Computed values

FKSeTl2 in P2_1/m by r2SCAN+rVV10 -> formation energy -1.4 eV per atom
MnNb2W in Fm-3m by DFT (r2SCAN) -> formation energy 0.1 eV per atom
Ir4SnTiZn2 in P4/mmm by DFT (r2SCAN) -> formation energy -0.5 eV per atom
C3H12N12O2 in P-1 by r2SCAN+rVV10 -> formation energy 0.0 eV per atom
ordered Sr0.75Ca0.25VO3 in Cm by r2SCAN+U -> formation energy -2.9 eV per atom
MgSn2 in R-3m by DFT (r2SCAN) -> formation energy 0.0 eV per atom
NNaO in P2_1/c by DFT (r2SCAN) -> formation energy -0.8 eV per atom
BaAu2Bi2 in I4/mmm by r2SCAN+rVV10 -> formation energy -0.5 eV per atom